DFT results

Compound & Case & Theory & Remark & Result \\
\hline
amorphous In-Zn-O with In:Zn = 2:1 & In atom (bonded to 5 O; 2.57 Å from the defect) at an O vacancy holding one H (charge +1; as H on metal; the missing O was bonded to 2 In and 1 Zn; nearest metals Zn at 1.8 Å, In at 2.1 Å, In at 2.6 Å, In at 3.7 Å and Zn at 3.8 Å) & LAK on r2SCAN geometries & such values missed their lab check, which had only other elements; a learned potential made the glass; includes a lasting rearrangement of the glass & ¹¹⁵In quadrupolar coupling constant C_Q 278 MHz \\
amorphous In-Ga-O with In:Ga = 2:1 & In atom (bonded to 6 O at 2.09 to 2.32 Å), no defects, quench #5 & DFT (r2SCAN) & such values missed their lab check, which had only other elements; a learned potential made the glass; the sign means little, as η is near 1 & ¹¹⁵In quadrupolar coupling constant C_Q -199 MHz; η$_Q$ 0.96 \\
amorphous In-Ga-O with In:Ga = 1:5 & In atom (bonded to 6 O; 3.77 Å from the defect) at an O vacancy holding one H (charge +1; as H on metal; the missing O was bonded to 1 In and 2 Ga; nearest metals Ga at 1.9 Å, Ga at 2.1 Å, In at 2.2 Å, Ga at 3.6 Å and Ga at 3.6 Å) & HSE06 on r2SCAN geometries & such values missed their lab check, which had only other elements; a learned potential made the glass & ¹¹⁵In quadrupolar coupling constant C_Q 357 MHz \\
amorphous oxide with a metal composition of In:Ga:Zn = 10:1:1 & In atom (bonded to 6 O at 2.04 to 2.43 Å), no defects, quench #6 & DFT (r2SCAN) & such values missed their lab check, which had only other elements; a learned potential made the glass & ¹¹⁵In quadrupolar coupling constant C_Q -269 MHz; η$_Q$ 0.54 \\
amorphous In-Ga-O with In:Ga = 3:1 & In atom (bonded to 6 O; 3.46 Å from the defect) at interstitial H (charge -1; as H on metal; nearest metals In at 1.7 Å, In at 2.0 Å, In at 3.0 Å, In at 3.3 Å and In at 3.4 Å) & HSE06 on r2SCAN geometries & such values missed their lab check, which had only other elements; a learned potential made the glass; usually not the lowest form at this charge & ¹¹⁵In quadrupolar coupling constant C_Q 238 MHz \\
amorphous In-Ga-O with In:Ga = 1:1 & In atom (bonded to 6 O; 3.44 Å from the defect) at an O vacancy with one H 3.0 Å away (charge +1; as H on metal; the missing O was bonded to 2 In and 2 Ga; the metals nearest to the vacant site are In at 2.2 Å, Ga at 2.4 Å, Ga at 2.4 Å, In at 2.8 Å and Ga at 3.4 Å) & DFT (r2SCAN) & such values missed their lab check, which had only other elements; a learned potential made the glass & ¹¹⁵In quadrupolar coupling constant C_Q 182 MHz; η$_Q$ 0.61 \\
amorphous oxide with a metal composition of In:Ga:Zn = 4:1:1 & In atom (bonded to 6 O at 2.10 to 2.44 Å), no defects, quench #6 & HSE06 on r2SCAN geometries & such values missed their lab check, which had only other elements; a learned potential made the glass & ¹¹⁵In quadrupolar coupling constant C_Q -128 MHz \\
amorphous In-Zn-O with In:Zn = 5:1 & In atom (bonded to 5 O at 2.07 to 2.15 Å) (the higher in coupling of 2 such), no defects, quench #4 & DFT (r2SCAN) & such values missed their lab check, which had only other elements; a learned potential made the glass & ¹¹⁵In quadrupolar coupling constant C_Q 220 MHz; η$_Q$ 0.34 \\
amorphous In2O3 & In atom (bonded to 5 O at 2.05 to 2.19 Å), defect-free, quenched sample 5 & DFT (r2SCAN) & such values missed their lab check, which had only other elements; a learned potential made the glass & ¹¹⁵In quadrupolar coupling constant C_Q 178 MHz; η$_Q$ 0.51 \\
amorphous In-Ga-Zn oxide (In:Ga:Zn = 5:1:6) & In atom (bonded to 6 O; 2.59 Å from the defect) at interstitial H (charge -1; as a hydroxyl; nearest metals In at 2.6 Å, In at 2.6 Å, In at 2.6 Å, Ga at 2.7 Å and Zn at 2.9 Å) & DFT (r2SCAN) & such values missed their lab check, which had only other elements; a learned potential made the glass; it may ionize in a larger cell; metals trap two of the electrons, and in HSE06 such forms are almost never as stable as charge +1; includes a lasting rearrangement of the glass & ¹¹⁵In quadrupolar coupling constant C_Q 127 MHz; η$_Q$ 0.67 \\
amorphous oxide with a metal composition of In:Ga:Zn = 2:1:2 & In atom (bonded to 5 O at 2.04 to 2.22 Å), no defects, quench #5 & HSE06 on r2SCAN geometries & such values missed their lab check, which had only other elements; a learned potential made the glass & ¹¹⁵In quadrupolar coupling constant C_Q 116 MHz \\
amorphous oxide with a metal composition of In:Ga:Zn = 3:1:1 & In atom (bonded to 6 O; 3.04 Å from the defect) at interstitial H (charge +1; as a hydroxyl; nearest metals Ga at 2.4 Å, In at 2.6 Å, In at 2.7 Å, Zn at 2.8 Å and In at 3.0 Å) & HSE06 on r2SCAN geometries & such values missed their lab check, which had only other elements; a learned potential made the glass & ¹¹⁵In quadrupolar coupling constant C_Q 182 MHz \\
amorphous oxide with a metal composition of In:Ga:Zn = 2:3:1 & In atom (bonded to 6 O; to 5 O without the defect; 2.71 Å from the defect) at interstitial H (charge +1; as a hydroxyl; nearest metals Ga at 2.6 Å, Zn at 2.6 Å, In at 2.7 Å, In at 2.7 Å and In at 2.7 Å) & LAK on r2SCAN geometries & such values missed their lab check, which had only other elements; a learned potential made the glass; the structure isn't a minimum in HSE06; includes a lasting rearrangement of the glass & ¹¹⁵In quadrupolar coupling constant C_Q -167 MHz \\
amorphous oxide with a metal composition of In:Ga:Zn = 2:1:1 & In atom (with a share of the trapped electrons; neighbours O at 2.17, 2.21, 2.25 and 2.44 Å; nearest metal Ga at 3.18 Å; 4.09 Å from the defect) at interstitial H (charge -1; as a hydroxyl; nearest metals Ga at 2.2 Å, Zn at 2.3 Å, In at 2.4 Å, In at 3.0 Å and In at 3.0 Å) & LAK on r2SCAN geometries & such values missed their lab check, which had only other elements; a learned potential made the glass; it may ionize in a larger cell; metals trap two of the electrons, and in HSE06 such forms are almost never as stable as charge +1 & ¹¹⁵In quadrupolar coupling constant C_Q -140 MHz; η$_Q$ 0.36 \\
amorphous oxide with a metal composition of In:Ga:Zn = 3:1:2 & In atom (bonded to 6 O; 3.85 Å from the defect) at an O vacancy holding one H (charge -1; as H on metal; the missing O was bonded to 1 In and 2 Zn; nearest metals Zn at 1.8 Å, Zn at 2.0 Å, In at 2.1 Å, In at 3.3 Å and Ga at 3.4 Å) & DFT (r2SCAN) & such values missed their lab check, which had only other elements; a learned potential made the glass; it may ionize in a larger cell; metals trap two of the electrons, and in HSE06 such forms are almost never as stable as charge +1 & ¹¹⁵In quadrupolar coupling constant C_Q -195 MHz; η$_Q$ 0.68 \\
amorphous oxide with a metal composition of In:Ga:Zn = 1:3:2 & In atom (bonded to 5 O; 3.60 Å from the defect) at interstitial H (charge +1; as a hydroxyl; nearest metals Ga at 2.5 Å, Ga at 2.5 Å, Ga at 3.3 Å, Zn at 3.4 Å and Ga at 3.5 Å) & HSE06 on r2SCAN geometries & such values missed their lab check, which had only other elements; a learned potential made the glass & ¹¹⁵In quadrupolar coupling constant C_Q -148 MHz \\